First-principles data

compound & system & method & remark & ΔE_elec of reaction [eV] & Gibbs reaction energy at 200 °C, all gases at 1 bar each [eV] & Gibbs reaction energy at 300 °C, all gases at 1 bar each [eV] & Gibbs reaction energy at 400 °C, all gases at 1 bar each [eV] \\
\hline
the reaction MoH2Cp2(g) + 2 SiCl4(g) + 4 H2(g) → MoSi2(s) + 2 CpH(g) + 8 HCl(g) & - & RPBE//rev-vdW-DF2 & this method missed its lab check, putting depositions too far uphill & 3.98 & 1.65 & 1.14 & 0.65 \\
the reaction MoOCl4(g) + 3/2 N2H4(g) → Mo(s) + 3/2 N2(g) + 4 HCl(g) + H2O(g) & - & RPBE//rev-vdW-DF2 & this method missed its lab check, putting depositions too far uphill & 0.08 & -3.07 & -3.62 & -4.16 \\
reaction Ni(PF3)4(g) + SiH3CH3(g) → NiSi(s) + 4 PF3(g) + H2(g) + CH4(g) & - & r2SCAN+rVV10//rev-vdW-DF2 & this method missed its lab check, putting depositions too far uphill & 1.24 & -1.69 & -2.24 & -2.79 \\
the reaction Ta(CH3O)5(g) + 2 SiH2I2(g) → TaSi2(s) + 5 CO(g) + 15/2 H2(g) + 4 HI(g) & - & r2SCAN+rVV10//rev-vdW-DF2 & this method missed its lab check, putting depositions too far uphill & 13.94 & 3.71 & 2.00 & 0.28 \\
the reaction Sc(acac)3(g) + 3 [AlH(CH3)2]2(g) → Al3Sc(s) + 3 Al(acac)(CH3)2(g) + 6 CH4(g) & acac: acetylacetonate & rev-vdW-DF2 & this method missed its lab check, putting depositions too far uphill & -4.07 & -6.29 & -6.81 & -7.32 \\
reaction CoCp(CO)2(g) + 2 SiH3N(CH3)2(g) → CoSi2(s) + 2 CH3NCH2(g) + 5/2 C2H2(g) + 2 CO(g) + 4 H2(g) & - & rev-vdW-DF2 & this method missed its lab check, putting depositions too far uphill & 8.19 & 2.50 & 1.49 & 0.46 \\
reaction Nb(CH3O)5(g) + 8 SiH2I2(g) → NbSi2(s) + 5 SiI3OCH3(g) + SiH3I(g) + 13/2 H2(g) & - & r2SCAN+rVV10//rev-vdW-DF2 & this method missed its lab check, putting depositions too far uphill & -3.38 & -4.83 & -5.11 & -5.39 \\
reaction 3 Ir(acac)3(g) + 5 SiH3N(CH3)2(g) → Ir3Si5(s) + 9 CH3CHCH2(g) + 9 CH2CO(g) + 1/4 C2H4(g) + 9/2 CO2(g) + 5 HCN(g) + 15 H2(g) & acac: acetylacetonate & optB88-vdW//rev-vdW-DF2 & this method missed its lab check, putting depositions too far uphill & 20.62 & -8.21 & -13.37 & -18.53 \\
reaction RuCl2(CO)3(g) + 4 [AlH(CH3)2]2(g) → RuAl6(s) + 2 AlCl(g) + 3 CO(g) + 4 H2(g) + 16 CH3(g) & - & r2SCAN+rVV10//rev-vdW-DF2 & this method missed its lab check, putting depositions too far uphill & 30.44 & 15.61 & 12.92 & 10.25 \\
reaction 2 Ru(EtCp)2(g) + 3 SiH2I2(g) → Ru2Si3(s) + 4 cyclo[C(CHCH3)CHCHCHCH](g) + 5 H2(g) + 3 I2(g) & - & r2SCAN+rVV10//rev-vdW-DF2 & this method missed its lab check, putting depositions too far uphill & 6.50 & 1.16 & 0.21 & -0.75 \\
reaction 4/3 CoAl(s) + CoCp(CO)2(g) → 2/3 Al2O3(s) + 7/3 Co(s) + 23/4 C(s) + 5/4 CH4(g) & - & RPBE//rev-vdW-DF2 & this method missed its lab check, putting depositions too far uphill & -6.09 & -5.61 & -5.51 & -5.40 \\
reaction 50/3 CuAl2(s) + [Cu(Me-amd)]2(g) → 8/3 Al4C3(s) + 56/3 CuAl(s) + 4 AlN(s) + 9 H2(g) & Me-amd: N,N'-dimethylacetamidinate & rev-vdW-DF2 & this method missed its lab check, putting depositions too far uphill & -14.93 & -19.99 & -20.60 & -21.22 \\
reaction Ru(acac)3(g) + 3/2 CH3CH(CH3)OH(g) → Ru(s) + 3/2 CH3C(CH3)O(g) + 6 C2H4(g) + 3 CO2(g) & acac: acetylacetonate & r2SCAN+rVV10//rev-vdW-DF2 & this method missed its lab check, putting depositions too far uphill & 5.04 & -1.65 & -2.90 & -4.14 \\
reaction Rh(CH2CHCHCH2)Cp(g) + 9 O2(g) → Rh(s) + 9 CO2(g) + 11/2 H2(g) & - & optB88-vdW//rev-vdW-DF2 & this method missed its lab check, putting depositions too far uphill & -36.98 & -39.94 & -40.41 & -40.91 \\
reaction IrH(PF3)4(g) + 23/2 H2(g) → Ir(s) + 4 PH3(g) + 12 HF(g) & - & optB88-vdW//rev-vdW-DF2 & this method missed its lab check, putting depositions too far uphill & 8.15 & 5.27 & 4.52 & 3.79 \\
net deposition reaction Ni(CO)4 (g) + 2 SiH3N(CH3)2 (g) -> NiSi2 (s) + 2 HN(CH3)2 (g) + 4 CO (g) + 2 H2 (g) & - & rev-vdW-DF2 & this method missed its lab check, putting depositions too far uphill & 1.95 & -1.15 & -1.77 & -2.38 \\
reaction Co(CH2CHCH2)(CO)3(g) + 2 Al(CH3)2Cl(g) → CoAl(s) + Al(CH3)Cl2(g) + CH3CHCH2(g) + 3/2 C2H4(g) + 3 CO(g) + H2(g) & - & rev-vdW-DF2 & this method missed its lab check, putting depositions too far uphill & 2.53 & -0.44 & -0.99 & -1.54 \\
reaction 15 Ni2Si(s) + Ni(Me-amd)2(g) → Ni31Si12(s) + Si3N4(s) + 7/2 C(s) + 9/2 CH4(g) & Me-amd: N,N'-dimethylacetamidinate & RPBE//rev-vdW-DF2 & this method missed its lab check, putting depositions too far uphill & -7.14 & -8.97 & -9.28 & -9.58 \\
reaction 5 Al3Sc(s) + [Al(N(CH3)2)3]2(g) → 4 Al4C3(s) + AlN(s) + 5 ScN(s) + 18 H2(g) & - & r2SCAN+rVV10//rev-vdW-DF2 & this method missed its lab check, putting depositions too far uphill & -11.86 & -24.83 & -26.65 & -28.53 \\
the reaction Ru(acac)3(g) + 4 SiH2I2(g) → RuSi(s) + SiI4(g) + 3 CH3CHO(g) + 2 CH3CCH(g) + 2 SiI2(g) + 3 CO(g) + 9/2 H2(g) & acac: acetylacetonate & r2SCAN+rVV10//rev-vdW-DF2 & this method missed its lab check, putting depositions too far uphill & 11.25 & 2.67 & 1.09 & -0.49 \\
reaction Ir(EtCp)(cod)(g) + Al(CH3CH(CH2)CH3)3(g) → IrAl(s) + cyclo[C(CCH2)CHCHCHCH](g) + 1/2 CH2CHCCH(g) + 6 CH3CCH(g) + 8 H2(g) & cod: 1,5-cyclooctadiene & rev-vdW-DF2 & this method missed its lab check, putting depositions too far uphill & 17.59 & 5.37 & 3.30 & 1.22 \\
reaction 2 Ni(Me-amd)2(g) + SiH2Cl2(g) → Ni2Si(s) + 3 HMe-amd(g) + CH3NCCH2(g) + HCN(g) + 2 HCl(g) & HMe-amd: N,N'-dimethylacetamidine, Me-amd: N,N'-dimethylacetamidinate & RPBE//rev-vdW-DF2 & this method missed its lab check, putting depositions too far uphill & 0.22 & -2.82 & -3.41 & -4.00 \\
reaction 3 Ni(CH2CHCH2)2(g) + SiH4(g) → Ni3Si(s) + 5 CH3CHCH2(g) + CH2CCH2(g) & - & r2SCAN+rVV10//rev-vdW-DF2 & this method missed its lab check, putting depositions too far uphill & -5.13 & -6.71 & -7.09 & -7.47 \\
reaction 5/6 NbSi2(s) + Nb(CH3)3Cl2(g) → 11/6 NbC(s) + 7/6 SiC(s) + 1/2 SiCl4(g) + 9/2 H2(g) & - & RPBE//rev-vdW-DF2 & this method missed its lab check, putting depositions too far uphill & 0.00 & -2.62 & -3.00 & -3.38 \\